vitreous HfSiO4, one Kr atom, at one cell's bottleneck, in a ring of 3 Hf, 4 Si and 7 O atoms, centred 1.6 Å from the nearest atom of the undisturbed glass, closest contact Kr to O 2.69 Å by PBE0-D3(BJ) on r2SCAN+rVV10 geometries (remark: not checked against measurements; a learned potential made the glass) => barrier to permeation (highest point of the easiest path through the glass, relative to the free gas) 2.80 eV, barrier to diffusion (highest point of the easiest path through the glass, relative to the lowest site) 2.99 eV
densified a-SiO2, one NH3 molecule, at one cell's bottleneck, in a ring of 11 Si and 11 O atoms, centred 2.13 Å from the nearest atom of the undisturbed glass, closest contact H to O 1.93 Å by PBE0-D3(BJ) on r2SCAN+rVV10 geometries (remark: not checked against measurements; the glass is a bond-switching model; a lower path may be missing) => barrier to permeation (highest point of the easiest path through the glass, relative to the free gas) 0.71 eV, barrier to diffusion (highest point of the easiest path through the glass, relative to the lowest site) 1.32 eV
organosilicate glass (SiCOH) with CH3/Si = 1 (Si22C22O33H66 model), one triplet O2 molecule, at one cell's bottleneck, centred 1.68 Å from the nearest atom of the undisturbed glass, closest contact O to H 2.18 Å by rev-vdW-DF2 on r2SCAN+rVV10 geometries (remark: not checked against measurements; the glass is a bond-switching model; the search can miss sites where the gas takes an electron or reacts; what the saddle joins is unconfirmed; the barrier is only a lower bound for its path; a lower path may be missing; the top is approximate, as no saddle converged) => barrier to permeation (highest point of the easiest path through the glass, relative to the free gas) 0.46 eV, barrier to diffusion (highest point of the easiest path through the glass, relative to the lowest site) 0.64 eV
organosilicate glass (SiCOH) with two methyl groups to three Si (modelled as Si27C18O45H54), one NO molecule, at one cell's bottleneck, centred 1.74 Å from the nearest atom of the undisturbed glass, closest contact O to H 2.51 Å by PBE0-D3(BJ) on r2SCAN+rVV10 geometries (remark: not checked against measurements; the glass is a bond-switching model; the search can miss sites where the gas takes an electron or reacts; what the saddle joins is unconfirmed; the top is approximate, as no saddle converged) => barrier to permeation (highest point of the easiest path through the glass, relative to the free gas) -0.08 eV
a-SiC:H (42 at.% H, Si40C44H60), one He atom, at one cell's bottleneck, centred 1.22 Å from the nearest atom of the undisturbed glass, closest contact He to H 2.04 Å by rev-vdW-DF2 on r2SCAN+rVV10 geometries (remark: not checked against measurements; the glass is a bond-switching model) => barrier to permeation (highest point of the easiest path through the glass, relative to the free gas) 0.31 eV, barrier to diffusion (highest point of the easiest path through the glass, relative to the lowest site) 0.35 eV
hydrogenated amorphous carbon (a-C:H) with 36% H (modelled as C96H54), one CO molecule, at one cell's bottleneck, in a ring of 23 C atoms, centred 1.57 Å from the nearest atom of the undisturbed glass, closest contact O to H 2.06 Å by r2SCAN on r2SCAN+rVV10 geometries (remark: not checked against measurements; the glass is a bond-switching model; for the intact gas, which may also react with the glass) => barrier to permeation (highest point of the easiest path through the glass, relative to the free gas) 1.94 eV, barrier to diffusion (highest point of the easiest path through the glass, relative to the lowest site) 1.47 eV
BSG oxide with a 4:15 B-to-Si atomic ratio (simulation cell Si30B8O72), one H2 molecule, at one cell's bottleneck, in a ring of 7 Si and 7 O atoms, centred 2.06 Å from the nearest atom of the undisturbed glass, closest contact H to O 2.16 Å by PBE0-D3(BJ) on r2SCAN+rVV10 geometries (remark: not checked against measurements; the glass is a bond-switching model) => barrier to permeation (highest point of the easiest path through the glass, relative to the free gas) 0.34 eV, barrier to diffusion (highest point of the easiest path through the glass, relative to the lowest site) 0.49 eV
amorphous SiCN:H dielectric whose H atomic fraction is 21% (represented by Si46N32C26H28), one Xe atom, at one cell's bottleneck, in a ring of 10 Si, 5 C and 5 N atoms, centred 1.66 Å from the nearest atom of the undisturbed glass, closest contact Xe to H 2.37 Å by r2SCAN+rVV10 (remark: not checked against measurements; the glass is a bond-switching model; counted from a lower form of the glass) => barrier to permeation (highest point of the easiest path through the glass, relative to the free gas) 3.91 eV, barrier to diffusion (highest point of the easiest path through the glass, relative to the lowest site) 4.28 eV, zero-point correction to the barrier to permeation 0.02 eV
H-free a-SiO_xC_y with 9 at.% C (cell composition Si42C10O64), one He atom, at one cell's bottleneck, in a ring of 9 Si and 9 O atoms, centred 2.43 Å from the nearest atom of the undisturbed glass, closest contact He to O 2.46 Å by r2SCAN+rVV10 (remark: not checked against measurements; the glass is a bond-switching model) => barrier to permeation (highest point of the easiest path through the glass, relative to the free gas) 0.06 eV, barrier to diffusion (highest point of the easiest path through the glass, relative to the lowest site) 0.11 eV, zero-point correction to the barrier to permeation 0.03 eV
P-doped silica glass (PSG, atomic P/Si = 1/8, Si32P4O74 supercell), one NO molecule, at one cell's bottleneck, in a ring of 9 Si, 1 P and 10 O atoms, centred 2.04 Å from the nearest atom of the undisturbed glass, closest contact N to O 2.55 Å by r2SCAN+rVV10 (remark: not checked against measurements; the glass is a bond-switching model; the search can miss sites where the gas takes an electron or reacts) => barrier to permeation (highest point of the easiest path through the glass, relative to the free gas) 0.51 eV, barrier to diffusion (highest point of the easiest path through the glass, relative to the lowest site) 0.87 eV, zero-point correction to the barrier to permeation 0.05 eV
vitreous Si3N4, one Ar atom, at one cell's bottleneck, in a ring of 5 Si and 5 N atoms, centred 2.03 Å from the nearest atom of the undisturbed glass, closest contact Ar to Si 2.40 Å by rev-vdW-DF2 on r2SCAN+rVV10 geometries (remark: not checked against measurements; a learned potential made the glass; bonds of the glass change) => barrier to permeation (highest point of the easiest path through the glass, relative to the free gas) 6.50 eV, barrier to diffusion (highest point of the easiest path through the glass, relative to the lowest site) 5.51 eV
vitreous AlN, one He atom, at one cell's bottleneck, in a ring of 4 Al and 4 N atoms, centred 1.26 Å from the nearest atom of the undisturbed glass, closest contact He to Al 2.00 Å by PBE0-D3(BJ) on r2SCAN+rVV10 geometries (remark: not checked against measurements; a learned potential made the glass; bonds of the glass change) => barrier to permeation (highest point of the easiest path through the glass, relative to the free gas) 2.52 eV, barrier to diffusion (highest point of the easiest path through the glass, relative to the lowest site) 2.30 eV
Si28B6P4O75 model of BPSG with three B and two P for every 14 Si, one Ne atom, at one cell's bottleneck, in a ring of 5 Si, 3 B, 1 P and 9 O atoms, centred 1.92 Å from the nearest atom of the undisturbed glass, closest contact Ne to B 2.30 Å by r2SCAN on r2SCAN+rVV10 geometries (remark: not checked against measurements; the glass is a bond-switching model; the top is approximate, as no saddle converged) => barrier to permeation (highest point of the easiest path through the glass, relative to the free gas) 0.65 eV, barrier to diffusion (highest point of the easiest path through the glass, relative to the lowest site) 0.73 eV
methyl-terminated OSG (SiCOH) with Me/Si ≈ 0.33 (Si30C10O55H30 cell), one triplet O2 molecule, at one cell's bottleneck, in a ring of 8 Si and 8 O atoms, centred 1.38 Å from the nearest atom of the undisturbed glass, closest contact O to H 2.36 Å by r2SCAN+rVV10 (remark: not checked against measurements; the glass is a bond-switching model; the search can miss sites where the gas takes an electron or reacts) => barrier to permeation (highest point of the easiest path through the glass, relative to the free gas) 0.41 eV, barrier to diffusion (highest point of the easiest path through the glass, relative to the lowest site) 0.67 eV, zero-point correction to the barrier to permeation 0.04 eV
SiN:H (amorphous, H content 20 at.%, model Si44N62H26), one NH3 molecule, at one cell's bottleneck, in a ring of 9 Si and 9 N atoms, centred 1.7 Å from the nearest atom of the undisturbed glass, closest contact N to H 1.66 Å by PBE0-D3(BJ) on r2SCAN+rVV10 geometries (remark: not checked against measurements; the glass is a bond-switching model; for the intact gas, which may also react with the glass) => barrier to permeation (highest point of the easiest path through the glass, relative to the free gas) 0.81 eV, barrier to diffusion (highest point of the easiest path through the glass, relative to the lowest site) 1.60 eV
amorphous SiCN:H dielectric whose H atomic fraction is 39% (represented by Si36N22C28H54), one H2 molecule, at one cell's bottleneck, in a ring of 13 Si, 10 C and 3 N atoms, centred 1.99 Å from the nearest atom of the undisturbed glass, closest contact H to H 2.13 Å by PBE0-D3(BJ) on r2SCAN+rVV10 geometries (remark: not checked against measurements; the glass is a bond-switching model) => barrier to permeation (highest point of the easiest path through the glass, relative to the free gas) 0.15 eV, barrier to diffusion (highest point of the easiest path through the glass, relative to the lowest site) 0.31 eV